First-principles data

Crystal	Symmetry	Case	Theory	Remark	Result
an extra Na atom in amorphous SiO2	-	charge +1, Fermi level at mid-gap, mean over cells' lowest sites	HSE06 on r²SCAN geometries	not checked against measurements; a learned potential made the glass	formation energy with μ_Na set to the energy of an isolated Na atom -2.98 eV
hexagonal titanium aluminum nitride (Ti2AlN)	P63/mmc, No. 194	W substituting for Ti	RPBE on r²SCAN geometries	not checked against measurements	W impurity formation energy, referenced to bulk W and bulk Ti 1.88 eV
hexagonal titanium aluminum carbide (Ti2AlC)	P63/mmc, No. 194	V_Ti–O complex, O with 3 Ti neighbors, one Al vacates its site to form the antisite Al_Ti, incl. vacancy formation, μ_O from O2(g), μ_Ti from pure Ti	RPBE on rescaled r²SCAN geometries	not checked against measurements	energy of solution ΔE_sol (ZPE not included) 0.22 eV; energy of dissolution (r2SCAN ZPVE included) 0.25 eV
orthorhombic nickel silicide (NiSi)	Pnma, No. 62	Au substituting for Si	PBEsol on r²SCAN geometries	not checked against measurements	Au impurity formation energy, referenced to bulk Au and bulk Si 1.77 eV
non-crystalline Si4O5N2	-	one HCl molecule, most stable site in a single supercell, center 3.09 Å from the nearest unperturbed host atom, shortest guest–host distance d(H–O) = 1.89 Å	PBE0-D3(BJ) on r²SCAN+rVV10 geometries	not checked against measurements; a learned potential made the glass; for the intact gas, which may also react with the glass	solution energy E_sol (gas-phase reference, negative = bound) -0.47 eV
hexagonal tantalum silicide (TaSi2)	P6222, No. 180	V_Ta–F complex, relative to the defect-free crystal, F adjacent to 2 Si, HF as F source and H2 as by-product, pure Ta as reservoir for the removed Ta	RPBE on rescaled r²SCAN geometries	not checked against measurements	energy of solution ΔE_sol (ZPE not included) 4.70 eV; energy of dissolution (r2SCAN ZPVE included) 4.64 eV
sodium interstitial in amorphous Nb2O5	-	in charge state +1, E_F = (E_VBM + E_CBM)/2, averaged over the most favourable site per cell	r2SCAN meta-GGA	not checked against measurements; a learned potential made the glass	E_sol (ref. bulk Na) -3.56 eV; formation energy with μ_Na set to the energy of an isolated Na atom -4.64 eV
gallium interstitial in amorphous Al2O3	-	in charge state +1, E_F = (E_VBM + E_CBM)/2, averaged over the most favourable site per cell	DD-PBE0 on r²SCAN geometries	not checked against measurements; a learned potential made the glass	formation energy with μ_Ga set to the energy of an isolated Ga atom -2.28 eV